Task: estimate the r2SCAN meta-GGA result for the (101̄) facet of AgHfRbTe₃ (P2₁/m, monoclinic).
Answer: surface energy per unit area 0.24 J m⁻²

Q: What does r2SCAN meta-GGA give for the (001) facet of BaF₈Sc₂ (C2/m, monoclinic)?
A: The surface energy per unit area is 0.47 J m⁻².

Q: What does r2SCAN+rVV10 give for the (210) facet of HgLi₂Tl (P4/mmm, tetragonal)?
A: The surface energy per unit area is 0.73 J m⁻².

Task: estimate the r2SCAN+rVV10 result for the (201̄) facet of Ga₂S₅ (C2/m, monoclinic).
Answer: surface energy per unit area 0.15 J m⁻²

Q: What does r2SCAN+rVV10 give for the (101) facet of HfPbS₃ (Pnma, orthorhombic)?
A: The surface energy per unit area is 0.42 J m⁻².

Q: What does r2SCAN meta-GGA give for the (110) facet of CsCuO (Cmcm, orthorhombic)?
A: The surface energy per unit area is 0.18 J m⁻².

Task: estimate the r2SCAN+rVV10 result for the (101) facet of H₄Na₂O₇Te₂ (P1̄, triclinic).
Answer: surface energy per unit area 0.42 J m⁻²

Q: What does r2SCAN+U give for the (100) facet of MnO₆Sn₂ (P4₂/mnm, tetragonal)?
A: The surface energy per unit area is 1.38 J m⁻².

Task: estimate the r2SCAN meta-GGA result for the (301) facet of In₂S₈Zn₅ (I4̄m2, tetragonal) (remark: may be polar).
Answer: surface energy per unit area 0.62 J m⁻²

Task: estimate the r2SCAN meta-GGA result for the (010) facet of AlB₂Fe₆ (Immm, orthorhombic).
Answer: surface energy per unit area 2.37 J m⁻²

Q: What does GGA-PBEsol give for the (310) surface of Ti5Te4 (I4/m)?
A: The surface energy per unit area is 0.72 J m⁻².

Task: estimate the r2SCAN meta-GGA result for the (213̄0) facet of PSc₂Sn (P6₃/mmc, hexagonal).
Answer: surface energy per unit area 1.11 J m⁻²

Q: What does r2SCAN+rVV10 give for the (11-20) surface of 3R-MoS2 (R3m)?
A: The surface energy per unit area is 2.15 J m⁻².

Q: What does r2SCAN+rVV10 give for the (110) surface of BeCdSn2P4 (I-4)?
A: The surface energy per unit area is 0.95 J m⁻².

Task: estimate the r2SCAN meta-GGA result for the (10-11) surface of Li2AgGa2 (R-3m).
Answer: surface energy per unit area 0.56 J m⁻²

Task: estimate the r2SCAN meta-GGA result for the (20-1) surface of Sc3Hf4N8 (C2/m).
Answer: surface energy per unit area 1.43 J m⁻²

Task: estimate the r2SCAN meta-GGA result for the (121) facet of orthorhombic neodymium cobaltite (Pnma, orthorhombic) (nonmagnetic calculation).
Answer: surface energy per unit area 1.59 J m⁻²

Task: estimate the r2SCAN meta-GGA result for the (023) facet of C₂InZr₄ (Cmcm, orthorhombic).
Answer: surface energy per unit area 1.77 J m⁻²

Q: What does r2SCAN+rVV10 give for the (101) facet of AgAl₂CuS₄ (I4̄, tetragonal)?
A: The surface energy per unit area is 0.69 J m⁻².

Task: estimate the r2SCAN meta-GGA result for the (131) surface of Mg3Ir2P2 (Cmcm).
Answer: surface energy per unit area 1.20 J m⁻²

Q: What does r2SCAN+rVV10 give for the (011) facet of potassium aurate (Pmmm, orthorhombic)?
A: The surface energy per unit area is 0.46 J m⁻².

Q: What does r2SCAN meta-GGA give for the (112) surface of Ir2ZrSi (Cmcm)?
A: The surface energy per unit area is 2.02 J m⁻².

Task: estimate the r2SCAN+rVV10 result for the (110) facet of AsSbSnZn (Cc, monoclinic) (remark: may be polar).
Answer: surface energy per unit area 0.73 J m⁻²

Task: estimate the r2SCAN meta-GGA result for the (103) facet of Al₃CuGd (I4mm, tetragonal).
Answer: surface energy per unit area 1.50 J m⁻²